First-principles data

- defect complex of an oxygen vacancy and an added sulfur atom near the a-SiO₂/a-InGaZnO₄ heterointerface, within non-crystalline SiO₂, 0.3 Å from interface no. 1: TASK (remark: one site in one model; the passivant doesn't stay bonded at the defect; includes a wider rearrangement of the stack; its depth differs with its charge; the same calculation in HSE06 missed its lab check) E_t − E_v (+4/+2), a-InGaZnO₄ 0.16 eV